Computed values

Calculations on H_i in a-In-Si-O (In:Si = 5:1) (total charge -1, r(H–In)₁ = 1.85 Å, r(H–In)₂ = 1.88 Å, r(H···O) = 2.54 Å to the nearest O) with r2SCAN (remark: a learned potential made the glass; this method's wavenumbers just missed their lab check) yield a maximum harmonic vibrational wavenumber of H of 1602 cm⁻¹ and a H Bader charge of -0.43 e.

Calculations on interstitial H in amorphous In-Mg oxide (In:Mg = 5:1) (charge -1, with H bonded to In at 1.86 Å, In at 1.99 Å, and 2.35 Å from the nearest O) with r2SCAN (remark: a learned potential made the glass; this method's wavenumbers just missed their lab check) yield a maximum harmonic vibrational wavenumber of H of 1424 cm⁻¹ and a H Bader charge of -0.46 e.

Calculations on hydrogen interstitial (H_i) in a-In-Ga-Mg-O with In:Ga:Mg = 1:1:1 (total charge -1, r(H–Mg)₁ = 1.91 Å, r(H–Mg)₂ = 1.92 Å, r(H···O) = 2.68 Å to the nearest O) with r2SCAN (remark: a learned potential made the glass; this method's wavenumbers just missed their lab check) yield a maximum harmonic vibrational wavenumber of H of 1131 cm⁻¹ and a H Bader charge of -0.76 e.

With r2SCAN, we obtain for hydrogen interstitial (H_i) in a-In-Al-Zn-O with In:Al:Zn = 3:1:2 (total charge -1, r(H–Zn)₁ = 1.57 Å, r(H–Zn)₂ = 1.66 Å, r(H···O) = 2.31 Å to the nearest O) (remark: a learned potential made the glass; this method's wavenumbers just missed their lab check) a maximum harmonic vibrational wavenumber of H of 1853 cm⁻¹ and a H Bader charge of -0.40 e.

With r2SCAN, we obtain for interstitial H in amorphous InGaZnO4 (charge -1, with H bonded to In at 1.80 Å, In at 2.17 Å, and 2.48 Å from the nearest O) (remark: a learned potential made the glass; this method's wavenumbers just missed their lab check) a maximum harmonic vibrational wavenumber of H of 1582 cm⁻¹ and a H Bader charge of -0.44 e.

With r2SCAN, we obtain for H_i in a-In-Al-O (In:Al = 2:1) (total charge -1, r(H–In)₁ = 1.78 Å, r(H–In)₂ = 2.15 Å, r(H···O) = 2.56 Å to the nearest O) (remark: a learned potential made the glass; this method's wavenumbers just missed their lab check) a maximum harmonic vibrational wavenumber of H of 1649 cm⁻¹ and a H Bader charge of -0.45 e.